When NbSeBr [C2/m] is calculated with HSE06, the calculated Eg (direct) is 1.03 eV.